Simulation summary

With RPBE + defect scattering theory, we obtain for interstitial Al in PtAl (space group P213) (remark: not checked against measurements; only the initial slope, as a whole at.% may add far less; may not be converged with the cell's size; a host atom left its site as it relaxed) a residual resistivity in the dilute limit of 50.7 μΩ cm per at.%.